First-principles data

GGA-PBEsol gives tetragonal (P42/nmc) ZrO2 with Ce on 6.25% of the cation sites (clamped to the polar phase's (111) plane at -1% biaxial strain, in its own lowest orientation, one quasi-random Zr30Ce2O64 cell) (remark: not checked against measurements) a pseudocubic lattice parameter, shortest axis of 5.078 Å, an intermediate pseudo-cubic cell parameter of 5.083 Å and a largest of the three pseudocubic cell lengths of 5.195 Å. HSE gives tetragonal (P42/nmc) Hf0.5Zr0.5O2 with Ta on 6.25% of the cation sites and N on 3.12% of the anion sites (stress-free, one quasi-random Hf15Zr15Ta2O62N2 cell) (remark: not checked against measurements; the tetragonal cell is distorted, and is tetragonal only on average) a pseudocubic lattice parameter, shortest axis of 5.066 Å, an intermediate pseudo-cubic cell parameter of 5.096 Å and a largest of the three pseudocubic cell lengths of 5.222 Å. DFT-LDA predicts that antipolar orthorhombic (Pbca) HfO2 doped with 3.12 cat.% Ca, charge-compensated by oxygen vacancies on 1.56% of the O sites (epitaxial constraint: polar phase (001), biaxial strain -2%, orientation of lowest energy for this phase, 1 SQS, Hf31CaO63) (remark: not checked against measurements) has a pseudocubic lattice parameter, shortest axis of 4.881 Å, an intermediate pseudo-cubic cell parameter of 5.082 Å and a largest of the three pseudocubic cell lengths of 5.192 Å. r²SCAN predicts that gadolinium and titanium co-doped monoclinic ZrO2 (P21/c) on 12.5% and 6.25% of cation sites respectively, with 3.12% of O sites vacant for charge compensation (stress-free, Zr26Gd4Ti2O62 SQS supercell, one configuration) (remark: not checked against measurements) has a pseudocubic lattice parameter, shortest axis of 5.202 Å, an intermediate pseudo-cubic cell parameter of 5.253 Å and a largest of the three pseudocubic cell lengths of 5.332 Å. r²SCAN gives polar orthorhombic (Pca21) Hf0.5Zr0.5O2 with Sc on 6.25% of the cation sites and compensating vacancies on 1.56% of the O sites (clamped to the polar phase's (001) plane at +1% biaxial strain, in its own lowest orientation, one quasi-random Hf15Zr15Sc2O63 cell) (remark: not checked against measurements) a pseudocubic lattice parameter, shortest axis of 5.029 Å, an intermediate pseudo-cubic cell parameter of 5.101 Å and a largest of the three pseudocubic cell lengths of 5.309 Å. r2SCAN+rVV10 predicts that t-Hf0.5Zr0.5O2 (space group P42/nmc) co-doped with 3.12% Al and 3.12% Y on cation sites plus 1.56% compensating V_O per O site (stress-free, Hf15Zr15AlYO63 SQS supercell, one configuration) (remark: not checked against measurements) has a pseudocubic lattice parameter, shortest axis of 5.072 Å, an intermediate pseudo-cubic cell parameter of 5.073 Å and a largest of the three pseudocubic cell lengths of 5.182 Å. r²SCAN gives m-ZrO2 (space group P21/c) with substitutional Ga at 12.5% of cation sites and F at 6.25% of anion sites (stress-free, Zr28Ga4O60F4 SQS supercell, one configuration) (remark: not checked against measurements) a pseudocubic lattice parameter, shortest axis of 5.134 Å, an intermediate pseudo-cubic cell parameter of 5.153 Å and a largest of the three pseudocubic cell lengths of 5.366 Å. GGA-PBEsol predicts that t-ZrO2:Gd (P42/nmc) with 6.25% Gd on the cation sublattice and 1.56% charge-compensating V_O on the O sublattice (epitaxial constraint: polar phase (001), biaxial strain +3%, orientation of lowest energy for this phase, 1 SQS, Zr30Gd2O63) (remark: not checked against measurements; the tetragonal cell is distorted, and is tetragonal only on average) has a pseudocubic lattice parameter, shortest axis of 5.079 Å, an intermediate pseudo-cubic cell parameter of 5.229 Å and a largest of the three pseudocubic cell lengths of 5.420 Å. GGA-PBEsol predicts that tetragonal (P42/nmc) HfO2 with Ge on 25% of the cation sites (stress-free, one quasi-random Hf24Ge8O64 cell) (remark: not checked against measurements; the tetragonal cell is distorted, and is tetragonal only on average) has a pseudocubic lattice parameter, shortest axis of 4.945 Å, an intermediate pseudo-cubic cell parameter of 5.004 Å and a largest of the three pseudocubic cell lengths of 5.265 Å. DFT-LDA predicts that monoclinic (P21/c) Hf0.5Zr0.5O2 with Ca on 3.12% of the cation sites and compensating vacancies on 1.56% of the O sites (clamped to the polar phase's (001) plane at -2% biaxial strain, in its own lowest orientation, one quasi-random Zr16Hf15CaO63 cell) (remark: not checked against measurements) has a pseudocubic lattice parameter, shortest axis of 4.901 Å, an intermediate pseudo-cubic cell parameter of 5.095 Å and a largest of the three pseudocubic cell lengths of 5.323 Å. r2SCAN+rVV10 gives tetragonal (P42/nmc) HfO2 co-doped with 3.12 at.% Sc and 3.12 at.% Ta (cation basis) (stress-free, Hf30ScTaO64 SQS supercell, one configuration) (remark: not checked against measurements) a pseudocubic lattice parameter, shortest axis of 5.045 Å, an intermediate pseudo-cubic cell parameter of 5.047 Å and a largest of the three pseudocubic cell lengths of 5.176 Å. GGA-PBEsol gives Hf0.5Zr0.5O2 + 3.12 at.% Ga + 3.12 at.% Ta (cation basis), orthorhombic Pbca, antipolar (stress-free, Hf15Zr15GaTaO64 SQS supercell, one configuration) (remark: not checked against measurements) a pseudocubic lattice parameter, shortest axis of 4.997 Å, an intermediate pseudo-cubic cell parameter of 5.050 Å and a largest of the three pseudocubic cell lengths of 5.218 Å.